Computed values

Formula & Space group & System & Functional & Remark & Result \\
\hline
trigonal Al$_2$B$_2$P$_3$Sb & P3m1, No. 156 & - & DFT-PBEsol & - & frequency of the lowest Γ-point optical mode (negative values denote imaginary frequencies) 17.44 cm^-1 \\
MnBiO4 & I41/amd & spins 90° spiral & DFT-PBEsol & - & total magnetic moment per atom 0.00 μB per atom \\
tetragonal Ti$_3$MoRu$_3$Co & P4mm, No. 99 & biaxially strained by +1% in the (100) plane & HSEsol & - & density of states within about 0.2 eV of the Fermi energy 0.284 states/eV per atom; spin polarization near E$_F$ 11.08 %; maximum local spin moment 1.965 μB \\
tetragonal Mn$_5$Fe$_2$Pt$_7$ & P4/mmm, No. 123 & - & PET-OMat-S (machine-learned potential) & not the ground state; without LO-TO splitting & top zone-centre optical mode 241 cm^-1 \\
ScPt2Ga & P4/mmm & - & DFT-r2SCAN & - & frequency of the lowest Γ-point optical mode (negative values denote imaginary frequencies) 86.61 cm^-1 \\
Co5Pb & Cmmm & - & DFT-PBEsol & - & total magnetic moment per atom 1.09 μB per atom \\
Ga2Al5P7 & R3m & - & DFT-r2SCAN & - & formation energy -0.68 eV atom⁻¹ \\
tetragonal Ta$_4$RhFe$_3$ & P4/mmm, No. 123 & - & DFT-PBEsol & - & compression modulus 240 GPa \\